{"compound": "tetragonal Cs1 H4 K1 Rb2", "space_group": "P4/mmm", "method": "rev-vdW-DF2", "remark": "doubtful: the cell and its end members may not have kept one structure", "excess enthalpy over a mechanical mixture of Pm-3m Rb3KH4 and Pm-3m Cs3KH4 [meV atom⁻¹]": 17.52}